crystal  case  method  effective coordination number of Zn  mean bond length of Zn [Å]  effective coordination number of Cd  mean bond length of Cd [Å]  effective coordination number of O  mean bond length of O [Å]
h-BN-like ZnO with 8.33% Cd substitution on the cation sublattice, layers constrained to be planar  lattice-matched in plane to wurtzite (0001), biaxially strained by +3%, one SQS supercell (Zn44Cd4O48)  r2SCAN+rVV10  3.7  1.958  4.4  2.176  3.7  1.969